Simulation summary

HSE06 on r2SCAN geometries run on a-InGaZnO4 obtained at a quenching rate of 3 K ps⁻¹, Zn atom (bonded to 4 O at 1.90 to 2.17 Å), defect-free, quenched sample 5 (remark: such values missed their lab check; a learned potential made the glass) finished: QCC C_Q for Zn-67 = 27.6 MHz